{"formula": "TaSiP", "case": "(100)-oriented slab, ~8 Å thick, indexed on the ordered crystal's axes, outermost Ta replaced by Nb", "xc": "DFT-PBEsol", "calculated band gap [eV]": 0.00}
{"formula": "IrNiSe₄", "sg": "#12", "xc": "r2SCAN-L", "calculated band gap [eV]": 0.00}
{"formula": "Ge4SSe2Te", "sg": "P4mm", "xc": "DFT-PBEsol", "calculated band gap [eV]": 0.00}
{"formula": "BaSr2CaSb2O", "sg": "I4mm", "xc": "DFT-HSE06", "calculated band gap [eV]": 1.54}
{"formula": "HfPd₈Al₂", "sg": "#71", "case": "(001) slab, film thickness 12.2 Å", "xc": "r2SCAN+SOC", "calculated band gap [eV]": 0.00}
{"formula": "Sn₂ZnO₃", "sg": "#59", "case": "nanosheet, number of layers: 2", "xc": "HISS", "calculated band gap [eV]": 2.40}
{"formula": "Sc₄Ru₂ZnGa", "sg": "#166", "case": "(112̄0) slab, film thickness 11.4 Å", "xc": "DFT-r2SCAN", "calculated band gap [eV]": 0.00}
{"formula": "Ba₂SrAu₆", "sg": "#191", "case": "(101̄0) slab, film thickness 21.4 Å", "xc": "r2SCAN+SOC", "calculated band gap [eV]": 0.00}
{"formula": "Ca2Pd2In", "sg": "C2/c", "xc": "DFT-HSE06", "calculated band gap [eV]": 0.00}
{"formula": "Sr₂HfSnO₆", "sg": "#87", "case": "(100) slab, film thickness 5.7 Å", "xc": "DFT-r2SCAN", "calculated band gap [eV]": 3.53}
{"formula": "BaNiCu₂", "sg": "#160", "xc": "DFT-HSE06", "calculated band gap [eV]": 0.00}
{"formula": "IrSbAs", "sg": "#14", "case": "(100) slab, film thickness 11.6 Å", "xc": "HSEsol", "calculated band gap [eV]": 0.22, "measured": "bulk IrSbAs (phase not stated): band gap = 0.4 eV (ceramic, approximate thermal gap, sintered sample, data up to 800 K, resistivity versus temperature)"}